4H-CSi, Ti-for-C substitution (Ti_C), polytype 4H, h site, charge q = +2, relaxed off-site into a configuration resembling Ti_i–V_C, free-carrier scattering omitted, directional average by r2SCAN + T-matrix and Boltzmann transport (remark: this method missed its lab check on dopants that give free carriers; the defect's scattering is probably a little low; rough, as it's largely extrapolated to long waves) → lattice thermal conductivity at 300 K (1e21 defects/cm³) 63.8 W/(m K)